Mg2Cd4Se2S3Te (Cm), +3.6% shear strain between [100] and [010]
functional: DFT-HSE06
theoretical smallest direct gap: 1.803 eV
elastic strain energy: 2.208 meV atom⁻¹
stress in shear: 0.722 GPa

Ga5N3PAs (R3m)
functional: PET-MAD-S 1.6 (machine-learned potential)
c44: 58.20 GPa
ν (Hill average): 0.277
Vickers hardness (empirical model): 9.512 GPa
longitudinal sound velocity vl (polycrystalline): 6.083 km/s
S-wave velocity of the polycrystalline material: 3.379 km/s
θD^el: 454.9 K

In2BiSb (P-4m2)
functional: SevenNet-0+D3(BJ) (machine-learned potential)
mean atomic volume: 36.7 Å³/atom

ordered In0.8Ga0.2As0.6P0.4 (Imm2)
functional: DFT-r2SCAN
theoretical density: 6.361 g cm⁻³
mean nearest-neighbor separation: 2.719 angstrom
a-axis lattice constant: 3.872 angstrom
cell length b: 5.556 angstrom
lattice parameter c: 19.80 angstrom
⟨dNN⟩ (P site, 6-fold coordination): 2.732 angstrom

CO2 (Cmce), at 2 GPa
functional: DFT-HSE06
theoretical band gap Eg: 8.60 eV

In3GaSe4 (P3m1), -2.4% uniaxial strain along [11-20]
functional: r2SCAN+D3(BJ)
a-axis lattice constant: 3.948 angstrom
lattice parameter c: 16.81 angstrom
theoretical density: 5.427 g cm⁻³
mean nearest-neighbor separation: 2.588 angstrom
shortest Se nearest-neighbour distance: 2.502 angstrom
distance from selenium to the furthest atom in its first coordination sphere: 2.627 angstrom

La3IrNi2Pb3 (P-62m), -0.75% biaxial strain in the (0001) plane
functional: DFT-r2SCAN
a-axis lattice constant: 7.560 angstrom
lattice parameter c: 4.251 angstrom
theoretical density: 10.64 g cm⁻³
mean nearest-neighbor separation: 2.932 angstrom
shortest Ir nearest-neighbour distance: 2.889 angstrom
distance from iridium to the furthest atom in its first coordination sphere: 3.093 angstrom

TiVGe4 (F222), +1.6% biaxial strain in the (001) plane
functional: DFT-PBEsol
DOS near EF (about ±0.2 eV): 0.468 states/eV per atom
elastic strain energy: 5.570 meV atom⁻¹
mean in-plane stress σ∥ (positive = tensile): 3.719 GPa

IrPt6Ag3 (P3m1)
functional: MACE-MPA-0 (machine-learned potential)
G_VRH: 45.15 GPa
polycrystalline Young's modulus (Hill): 125.1 GPa
c11: 296.9 GPa
c12: 161.7 GPa
c13: 117.3 GPa
c33: 257.6 GPa

Magnéli phase Ti9O17, -1% biaxial strain in the (010) plane
functional: GFN1-xTB (tight binding)
DOS near EF (about ±0.4 eV): 0.885 states/eV per atom
elastic strain energy: 1.558 meV atom⁻¹
mean in-plane stress σ∥ (positive = tensile): -2.869 GPa

TlCu2InCl6 (R-3), -0.75% uniaxial strain along [11-20]
functional: GW (G₀W₀@r2SCAN)
theoretical band gap Eg: 2.75 eV

Zr3TaGa2 (P-3m1)
functional: PET-OMat-S (machine-learned potential)
lowest ω_opt(Γ) (< 0 if imaginary): 98.63 cm⁻¹